Calculated properties

Experimentally, MgGeO3 (ilmenite structure, R-3) at ambient pressure has a longitudinal speed of sound of 7.97 km/s (polycrystal) and a transverse speed of sound of 4.21 km/s (polycrystal). At the PET-OMAD-S (machine-learned potential) level, ilmenite-type magnesium metagermanate (space group R-3) (external pressure of 8 GPa) shows an elastic constant C44 of 98.27 GPa, a Poisson's ratio (Hill average) of 0.283, a longitudinal speed of sound in a polycrystal of 8.278 km/s, a transverse speed of sound in a polycrystal of 4.553 km/s and an elastic Debye temperature of 716.2 K.